Computed values

CaRaSbH (P4/nmm) / HSE06 / computed band gap 1.07 eV
ReMo₃Zr₂ (R3̄m) / PBE / computed band gap 0.00 eV
Cu₂O:Li (N_Li = 10^18.5 cm⁻³, T_growth = 600 °C, anion share = 1) / HSE06 defect energies with PBEsol corrections (remark: an upper limit) / log₁₀ of the concentration of compensating charges in cm⁻³ 12
zinc-blende SiC(111) (Si face, θ_F = ⅔ ML, θ_Br = ⅓ ML) under an applied strain of +2.5% / our DFT code (LDA) / surface grafting energy -1.03 eV per site / χ 6.06 eV
Sn₃SrS₄ (R3m) / r2SCAN+rVV10 / V/N 26.5 Å³ per atom
CsIrPtGe3 (P3m1) / r2SCAN+rVV10 / total magnetic moment per atom 0.00 μ_B/atom
α-CdSO₄ / r2SCAN / ρ_calc 4.71 g/cm3 / formation energy with respect to competing phases -92 meV per atom / energy of cohesion 4.10 eV atom⁻¹ [experimental value: density 4.69 g/cm³ (293 K)]
BiCo₂Th₂ (Pmmn) / r2SCAN+rVV10 / V/N 22.9 Å³ per atom
KSiBO4 (P31c), gap: HSE06, wavelength: 193, thickness: 500 / PBE with spin-orbit coupling, by independent particles and with the shift to HSE06's gap, where absorption reaches 1 per μm / E(α = 1 μm⁻¹) with SOC 8.86 eV
CuTbSb₂ (P4/nmm) / r2SCAN / heat of formation -0.71 eV atom⁻¹
GaSe:Zn (N_Zn = 10^18.5 cm⁻³, T_growth = 900 °C, anion share = 0.7) / VASP (PBEsol with hybrid band edges) / common logarithm of the number of holes per cubic centimeter 15.33 / log₁₀ of the concentration of compensating charges in cm⁻³ 18.23 / base-10 logarithm of the equilibrium solubility in cm⁻³ 18.59 / supersaturation of the dopant -0.0355 eV
NiSi₃As (P3̄m1) / r2SCAN / ρ_calc 4.03 g/cm3 / formation energy with respect to competing phases 54 meV per atom / energy of cohesion 4.51 eV atom⁻¹ / Fermi-level density of states 0.20 per eV per atom
Al₃Mo₄Y₂B₆ (R3̄m), (0001) slab / r2SCAN+rVV10 / specific surface energy 2.31 J m-2
half-Heusler SnPdHf, (100) slab / r2SCAN+rVV10 / specific surface energy 2.01 J m-2
cubic ZrO2 (Fm-3m), (111) surface / r2SCAN+rVV10 / specific surface energy 1.28 J m-2 [experimental value: ZrO2 (monoclinic, P21/c): mean surface energy 1.9 J/m² (surface enthalpy, derived from experimental data)]
La3CuBeS6 (P63) / HSE06 / computed band gap 2.34 eV
AuPtLa₂ (Fm3̄m), (211) slab / r2SCAN+rVV10 / workfunction 2.95 eV
GaSb–GaAs alloy (46% GaAs) doped with Be to 10^19.62 cm⁻³ and grown at 700 °C at anion share 0.7 / our DFT code (r2SCAN) (remark: in holes, at the solubility limit) / base-10 logarithm of the doping limit per cm³ 20.51
SiO2: α-quartz with 1 Al, 1 C and 3 H added, and 2 Si removed, in charge state −1, structure b5dd07 / our DFT code (PBEsol) / net change in energy since the start -0.03 eV
CoTbC₂ (Amm2) / r2SCAN / ρ_calc 8.37 g/cm3 / formation energy with respect to competing phases 9 meV per atom / Fermi-level density of states 0.34 per eV per atom
ScPS (Pnma) / r2SCAN / heat of formation -1.57 eV atom⁻¹
ZnMg₂I₆ (P3̄1m), (21̄1̄2) slab / r2SCAN+rVV10 / specific surface energy 0.19 J m-2
YAH (AlYO₃), (213̄0) slab / r2SCAN+rVV10 / specific surface energy 1.20 J m-2
H₂P-Si-NH-Si-OCH₃ dimer configuration (strain ε = +1.5%) / PBE / strain and steric energy 0.40 eV per dimer / ionisation energy I 4.11 eV
AlRu₂La₂ (P4/mbm) / r2SCAN / V/N 21.7 Å³ per atom
perovskite-type Rh₃YB (Pm3̄m) / r2SCAN+rVV10 / ρ_calc 9.40 g/cm3 / formation energy with respect to competing phases -50 meV per atom / energy of cohesion 6.44 eV atom⁻¹ / Fermi-level density of states 0.61 per eV per atom
Na₅K₂O₂Cl₃ (I4/mmm) / r2SCAN / ρ_calc 2.19 g/cm3 / formation energy with respect to competing phases 33 meV per atom / energy of cohesion 3.13 eV atom⁻¹
Σ5(310) symmetric tilt grain boundary of Au with segregated Be and Y / our DFT code (PBE) / work of separation (WoS) 1.64 J m-2 / segregation energy E_seg -0.658 eV per solute / eGB 1.48 Å
Zr₂CBr₂ (P3̄m1) / rev-vdW-DF2 / V/N 20.0 Å³ per atom
AcSrI₅ (P2/m) / HSE06 / computed band gap 3.20 eV
Sm₂SiI₂ (R3̄m) / rev-vdW-DF2 / heat of formation -1.17 eV atom⁻¹
Ge in Si(001) at −2.3% strain under Sb at Δμ = −0.12 eV / r2SCAN / E_surf 0.453 J m-2 / chemical potential Δμ at clearing -1.01 eV / distance to the nearest phase transition 0.89 eV / energy of segregation -0.0448 eV